{"formula": "TaWN2", "sg": "Imm2, orthorhombic", "xc": "GGA-PBEsol", "bulk modulus [GPa]": 384}
{"formula": "Ge3Si3C2", "sg": "Pmm2, orthorhombic", "case": "-2.4% uniaxial strain along [001]", "xc": "CHGNet 0.3.0 (machine-learned potential)", "remark": "doubtful: it relaxed to a cell whose proportions differ from the given one's by over 8%", "volume [Å³/atom]": 15.7}
{"formula": "PtPdTe3Se", "sg": "P3m1", "xc": "r²SCAN", "remark": "without LO-TO splitting", "highest zone-center phonon frequency [cm-1]": 194}
{"formula": "C10H12P2O4", "sg": "P-1", "xc": "r2SCAN+D3(BJ)", "volume [Å³/atom]": 10.5}
{"formula": "V2PdAu", "sg": "P4/mmm, tetragonal", "case": "on the lattice of V2PdCu", "xc": "GGA-PBEsol", "density of states within about 0.2 eV of the Fermi level [states/eV per atom]": 0.889, "mean Fermi velocity [10⁵ m/s]": 3.504, "shear modulus (Hill average) [GPa]": 134.8, "Young's modulus (Hill average) [GPa]": 356.7, "elastic constant C11 [GPa]": 438.4, "elastic constant C12 [GPa]": 354.0}
{"formula": "C18H10F2N2O4", "sg": "P-1", "case": "at 2 GPa", "xc": "r2SCAN+D3(BJ)", "calculated band gap [eV]": 0.00}
{"formula": "Mn3FeNi4", "sg": "I4/mmm, tetragonal", "xc": "GGA-PBEsol", "remark": "doubtful", "density of states within about 0.2 eV of the Fermi level [states/eV per atom]": 0.979, "spin polarisation near the Fermi level [%]": -39.86}
{"formula": "Ba2Pt3CuSn4", "sg": "P-4m2", "xc": "DFT-LDA", "calculated band gap [eV]": 0.00}
{"formula": "Mg2HgZn2Te5", "sg": "R3m", "xc": "MACE-MPA-0 (machine-learned potential)", "volume [Å³/atom]": 33.2}
{"formula": "LuCr2AlO6", "sg": "R3, rhombohedral", "case": "on the lattice of ScCr2AlO6", "xc": "TASK", "calculated band gap [eV]": 1.88}
{"formula": "NbCoNO", "sg": "P4/nmm, tetragonal", "xc": "BEEF-vdW", "volume [Å³/atom]": 9.6}
{"formula": "Sn2Cd3Se3Te2", "sg": "R-3m, rhombohedral", "xc": "GGA-PBEsol", "volume [Å³/atom]": 25.8}
{"formula": "CrSn2", "sg": "Fddd, orthorhombic", "xc": "SG4", "calculated band gap [eV]": 0.00}
{"formula": "GaAl4N2As3", "sg": "I-4m2", "xc": "r²SCAN", "lattice constant a [Å]": 3.666, "lattice constant c [Å]": 25.06, "density [g/cm³]": 4.243, "mean distance to the nearest neighbour [Å]": 2.164, "shortest distance from As to its first shell of neighbours [Å]": 2.368, "longest distance from As to its first shell of neighbours [Å]": 2.384}
{"formula": "HfCoNi4", "sg": "F-43m", "case": "on the lattice of HfPtNi4", "xc": "GGA-PBEsol", "remark": "doubtful", "density of states within about 0.2 eV of the Fermi level [states/eV per atom]": 1.341}
{"formula": "MnFe4PdCo2", "sg": "Pmmm, orthorhombic", "xc": "PBEsol+DMFT", "calculated band gap [eV]": 0.00}
{"formula": "USSe", "sg": "Pnma, orthorhombic", "case": "+1.5% uniaxial strain along [100], other dimensions held", "xc": "r²SCAN", "density of states within about 0.4 eV of the Fermi level [states/eV per atom]": 0.491, "spin polarisation near the Fermi level [%]": 95.08, "largest spin moment on one atom [μB]": 1.933}
{"formula": "Cr3NbHf2N6", "sg": "P3m1, trigonal", "case": "at 2.5 GPa", "xc": "rMGGAC", "remark": "doubtful", "density of states within about 0.4 eV of the Fermi level [states/eV per atom]": 0.270, "spin polarisation near the Fermi level [%]": -15.13, "largest spin moment on one atom [μB]": 2.627}
{"formula": "MnNiSe2O8", "sg": "P-3m1, trigonal", "xc": "r²SCAN", "remark": "not the ground state", "formation energy [eV/atom]": -0.93}
{"formula": "PdAg2Cu3Sn6", "sg": "P3m1", "xc": "AM05", "reflectance at 589 nm [%]": 78.83, "refractive index at 589 nm": 1.871, "extinction coefficient at 589 nm": 5.207, "refractive index at 193 nm": 0.827, "extinction coefficient at 193 nm": 1.912}
{"formula": "Ti3Mo2C2N3", "sg": "R3m, rhombohedral", "xc": "GGA-PBEsol", "formation energy [eV/atom]": -1.00}
{"formula": "CCl2F3I", "sg": "Cmce, orthorhombic", "xc": "DFT-LDA", "hole mass (harmonic mean over directions) [m_e]": 1.348}
{"formula": "Cs2Cd2SbBi", "sg": "P4mm, tetragonal", "xc": "GGA-PBEsol", "remark": "without LO-TO splitting", "highest zone-center phonon frequency [cm-1]": 130}
{"formula": "Na2AuCoO4", "sg": "Pm, monoclinic", "case": "-1% biaxial strain in the (100) plane", "xc": "GGA-PBEsol", "remark": "doubtful", "hole mass (harmonic mean over directions) [m_e]": 4.126}